| Crystal | Symmetry | System | Method | Remark | Result |
|---|---|---|---|---|---|
| low-k organosilicate glass (SiCOH) with a 1:1 CH3:Si ratio (Si22C22O33H66 supercell) | - | reaction Si-O + CH3OH → Si-OCH3 + H-O of one molecule with one Si-O bond, site selected for a low-energy activated complex, Si–O distance 1.64 Å, first shell of 3 O and 1 C for the attacked Si and 2 Si for the leaving O, Si–O–Si = 127° | r2SCAN+rVV10 | barely checked against measurements; the glass is a bond-switching model; probably about 0.2 eV too low, to judge by coupled cluster on molecules | ETS (vs. free gas + empty glass) 0.98 eV; energy barrier relative to the most stable pre-reaction complex at the bond 1.56 eV |
| amorphous GaZnO_x (Ga/Zn = 1/1) | - | O atom (bonded to 2 Ga and 1 Zn; to 2 Ga and 2 Zn without the defect; 3.43 Å from the defect) at an O vacancy holding two H (charge 0; as two H on metals; the missing O was bonded to 2 Ga and 1 Zn; nearest metals Ga at 1.7 Å, Ga at 2.0 Å, Zn at 2.4 Å, Zn at 3.0 Å and Zn at 3.3 Å) | r²SCAN | not checked against measurements; a learned potential made the glass; with the core hole its sign may differ | initial-state oxygen 1s core-electron binding energy minus its mean value in the film without defects -0.28 eV; initial-state O 1s core-level binding energy shift relative to the same atom in the defect-free structure -0.77 eV |
| non-crystalline In–Ga–Zn oxide with [In]:[Ga]:[Zn] = 1:4:1 | - | O atom (bonded to 3 Ga; 2.94 Å from the defect) at an O vacancy (charge 0; the missing O was bonded to 3 Ga; nearest metals Ga at 2.2 Å, Ga at 2.3 Å, Ga at 2.3 Å, Zn at 2.8 Å and Ga at 3.1 Å) | HSE06 on r2SCAN geometries | such values missed their lab check; a learned potential made the glass; includes a lasting rearrangement of the glass | ¹⁷O quadrupole coupling constant (C_Q) 6.47 MHz |
| gas-phase protolysis Ru(acac)2(CO)2 + HCl → Ru(acac)Cl(CO)2 + Hacac | - | Hacac: acetylacetone (enol), acac: acetylacetonate | transition-state theory with Eckart tunneling on ωB97M-V//ωB97X-D3(BJ) (ωB97X-V for some structures) | this method missed its lab check on rates | log10 of the per-collision reaction probability at 100 °C in the high-pressure limit -14.0; log10 of the per-collision reaction probability at 200 °C in the high-pressure limit -11.9; log10 of the per-collision reaction probability at 300 °C in the high-pressure limit -10.5; log10 of the per-collision reaction probability at 400 °C in the high-pressure limit -9.6 |
| bilayer of BiTeI (I-Bi-Te from the bottom) on BiTeI (Te-Bi-I from the bottom) in AbC AbC stacking | - | site order: bottom to top, uppercase = anion | LDA | not checked against measurements | vertical distance between the nearest atomic planes of adjacent layers 3.096 Å; in-plane rigid-layer mode frequency 12.1 1/cm; rigid-layer breathing mode frequency 23.4 1/cm |
| the reaction Hf(NH2)Br2* → Hf(NH2)Br* + Br* on Hf/N-terminated HfN(100) | - | - | harmonic transition-state theory on r2SCAN+rVV10//rev-vdW-DF2 | the same calculation in rev-vdW-DF2 missed its lab check on barriers | base-10 logarithm of the forward reaction rate constant in s⁻¹ at 200 °C 9.9; base-10 logarithm of the forward reaction rate constant in s⁻¹ at 300 °C 10.3; base-10 logarithm of the forward reaction rate constant in s⁻¹ at 400 °C 10.6; common logarithm of the rate constant of the back reaction in s⁻¹ per site, at 300 °C and unit coverages 9.2 |
| α-quartz germanium dioxide | - | substitutional nitrogen on the oxygen site next to substitutional yttrium on the germanium site, lowest-energy configuration for each charge state | HSE | not checked against measurements | relaxation volume ΔV_rel of the 0 charge state 24.7 Å3 |
| the reaction Rh(Cp)* + O* → Rh(cyclo[CCHCHCHCH])* + OH* on Rh(100) | - | - | harmonic transition-state theory on RPBE//rev-vdW-DF2 | - | log10 k_fwd (s⁻¹ per site, unit coverages) at 200 °C -4.3; log10 k_fwd (s⁻¹ per site, unit coverages) at 300 °C -1.4; log10 k_fwd (s⁻¹ per site, unit coverages) at 400 °C 0.6 |
| clean Ge0.875Sn0.125(001)-(2×1) strained to Ge (−1.9%) | - | reaction SiH3CH3(g) → SiH2CH3* + H* (dissociative adsorption) at the two atoms of one dimer (bare Ge and bare Ge), 2.56 nm² surface cell | transition-state theory on rev-vdW-DF2//r2SCAN+rVV10 | r2SCAN+rVV10 missed its lab check on barriers; a lower path may exist; one random arrangement of the alloy | log10 of the reaction rate per free site in s⁻¹ from the gas at 1 Torr and 300 °C -1.9; log10 of the reaction rate per free site in s⁻¹ from the gas at 1 Torr and 400 °C -1.3; log10 of the reaction rate per free site in s⁻¹ from the gas at 1 Torr and 500 °C -0.9; base-10 logarithm of the rate constant (s⁻¹) at 300 °C, with the adsorbed state as the initial state 5.4; base-10 logarithm of the rate constant (s⁻¹) at 400 °C, with the adsorbed state as the initial state 6.4; base-10 logarithm of the rate constant (s⁻¹) at 500 °C, with the adsorbed state as the initial state 7.2 |
| wet etching of the Si-B bond of SiF3-BH3⁻ by HF2⁻ (cluster model of B-doped silicon) | - | extra explicit waters: 3, etchant: 1 M, mechanism: associative | PBE0-D3(BJ)/SMD//B3LYP-D4 | this method missed its lab check; continuum solvation is poor at so high a charge | reactant-complex free energy at 25 °C, referenced to the free reactants 35.9 kJ mol⁻¹; Gibbs free energy difference ΔG at 25 °C of transition state 1 (Si-F formation accompanied by H transfer) with respect to the sum of the isolated reactants 76.0 kJ mol⁻¹; Gibbs free energy of the first intermediate (adduct) relative to the separated reactants at 25 °C 70.9 kJ mol⁻¹; relative free energy of the second transition structure (H transfer) at 25 °C, with the sum of the isolated reactants set to zero 108.9 kJ mol⁻¹; relative free energy at 25 °C of the adduct formed as the second intermediate, with the sum of the isolated reactants set to zero 20.8 kJ mol⁻¹; ΔG‡ for Si-B bond cleavage via TS3 measured from the separated reactants at 25 °C 53.6 kJ mol⁻¹ |
| TiSi2 (titanium disilicide) | #70 | scandium diffusing by the vacancy mechanism, on the Ti sublattice, in a pair with one Ti vacancy, cell setting with a < b < c | optB86b-vdW on r2SCAN geometries | not checked against measurements | impurity–vacancy binding energy (positive if attractive) 0.11 eV |
| the reaction Ru(CH2CHCHCH2)(PhEt)* → Ru(CH2CHCHCH)(PhEt)* + H* on Ru(0001) precovered with 0.6 PhEt per nm² | - | 1.59 nm² cell, PhEt: ethylbenzene | harmonic transition-state theory on RPBE//rev-vdW-DF2 | a bond is so stretched that an adsorbate may be little more than its pieces; may be too fast, as any rise to the separated fragments isn't counted | base-10 logarithm of the forward reaction rate constant in s⁻¹ at 200 °C 7.9; base-10 logarithm of the forward reaction rate constant in s⁻¹ at 300 °C 8.7; base-10 logarithm of the forward reaction rate constant in s⁻¹ at 400 °C 9.2 |
| two-layer ZrSSe on SnSe2 heterostructure in the AbC AcB stacking, with S-Zr-Se sequence from the bottom in the top layer | - | stacking order: bottom → top, anions: uppercase, in-plane lattices: strained to match | LDA | not checked against measurements | valence band edge referenced to the upper vacuum level -6.065 eV; CB edge position vs. top vacuum level -5.555 eV |
| bare AlN(10-10) | - | band of the C-H stretch of CH3 bonded to N (the 2nd highest in wavenumber of 6 such; 2 modes per cell) at the reacting site after the step Hf(NMe2)4 → Hf(NMe2)3* + NMe2*, 0.9 nm² cell | HSE06-D3(BJ) | the product may have lower forms | harmonic freq. (intensity-weighted avg.) 3170 1/cm |
| the reaction AlI3* → AlI2* + I* on Al-terminated NiAl(100) | - | - | r2SCAN+rVV10//rev-vdW-DF2 | the same calculation in rev-vdW-DF2 missed its lab check; it probably has a faster way to split | forward activation barrier from the adsorbed reactant 0.00 eV; transition-state energy relative to the gas-phase reactant -3.18 eV |
| fluorine incorporated in place of oxygen in an amorphous oxide of In, Ga and Zn in the atomic ratio 2:1:2 | - | EF = EC, with ½F2 and ½O2 as reference states | HISS | a learned potential made the glass; not checked against measurements; some sites trap no further electrons | standard deviation of the defect formation energy across sites (q = +1) 0.44 eV |